Simulation summary

BEEF-vdW gives Zr2AlC MAX phase (compare: mixture) a BEEF-vdW formation energy of -0.659 eV/atom, a BEEF-vdW ensemble standard deviation of the formation energy of 0.132 eV/atom, a spread in the energy relative to the mixture of competing phases of 43 meV atom⁻¹ and a fraction of the ensemble in which it is lower in energy than the mixture of competing phases of 21 %.
BEEF-vdW gives CaAg2(CO3)2 (P-1, no. 2) (compare: mixture) (remark: relaxed again to a volume 10% larger than its try's) a BEEF-vdW formation energy of -1.459 eV/atom, a BEEF-vdW ensemble standard deviation of the formation energy of 0.147 eV/atom, a spread in the energy relative to the mixture of competing phases of 9 meV atom⁻¹ and a fraction of the ensemble in which it is lower in energy than the mixture of competing phases of 4 %.
BEEF-vdW predicts that 211 MAX phase Hf2AlC (compare: mixture) has a BEEF-vdW formation energy of -0.668 eV/atom, a BEEF-vdW ensemble standard deviation of the formation energy of 0.125 eV/atom, a spread in the energy relative to the mixture of competing phases of 30 meV atom⁻¹ and a fraction of the ensemble in which it is lower in energy than the mixture of competing phases of 29 %.
BEEF-vdW predicts that the vanadium cobalt boride V3Co20B6 (Fm-3m, no. 225) (compare: mixture) has a BEEF-vdW formation energy of -0.220 eV/atom, a BEEF-vdW ensemble standard deviation of the formation energy of 0.049 eV/atom, a spread in the energy relative to the mixture of competing phases of 38 meV atom⁻¹ and a fraction of the ensemble in which it is lower in energy than the mixture of competing phases of 28 %.
BEEF-vdW predicts that the Fe-Pd compound FePd5 (Cmmm, no. 65) (compare: mixture) has a BEEF-vdW formation energy of -0.099 eV/atom, a BEEF-vdW ensemble standard deviation of the formation energy of 0.049 eV/atom, a spread in the energy relative to the mixture of competing phases of 3 meV atom⁻¹ and a fraction of the ensemble in which it is lower in energy than the mixture of competing phases of 95 %.